Simulation summary

CuErGe in #186 / r2SCAN meta-GGA / enthalpy of formation: -0.77 eV atom⁻¹
MAB phase AlMo<sub>2</sub>B<sub>2</sub>(041) / DFT-LDA / surface energy: 2.77 J/m²
NbTi<sub>5</sub>C<sub>4</sub>(100) in #12 / r2SCAN meta-GGA / work function: 3.55 eV
AlAu<sub>2</sub>O<sub>2</sub> in #164 / r2SCAN meta-GGA / calculated energy band gap: 0.00 eV